Computed values

We ran ωB97X-D3(BJ) on gaseous SiH2(NMe2) (name: (dimethylamido)dihydridosilicon) and found that its Hirshfeld charge on the Si atom is 0.21 e, its Hirshfeld charge on each lone H on the central Si is -0.08 e, its Hirshfeld charge on the dimethylamido ligand is -0.06 e, its Hirshfeld spin population on the Si atom is 0.69, its Hirshfeld spin population on each lone H on the central Si is 0.06 and its Hirshfeld spin population on the dimethylamido ligand is 0.19.
We ran HSE06 (partly with r2SCAN force constants) + T-matrix and Boltzmann transport on a P substitutional on C (PC) in 4H-carborundum (polytype 4H, cubic (k) C site, charge state +1, N_def = 1E20 cm^-3, direction-averaged, carrier scattering of phonons omitted) (remark: the same calculation in r2SCAN missed its lab check on dopants that give free carriers) and found that its lattice thermal conductivity at 300 K (with only the defect's mass change) is 379 W/(m K).